rhombohedral bismuth(III) telluride, Bi-site Au (Au_Bi) by HSE (remark: this charge state isn't settled) => Au–Te nearest-neighbour bond length for charge +2 2.69 Å, distance of the Au atom from the lattice site, charge +2 0.36 Å, Au–Te nearest-neighbour bond length for charge -2 2.67 Å, distance of the Au atom from the lattice site, charge -2 1.32 Å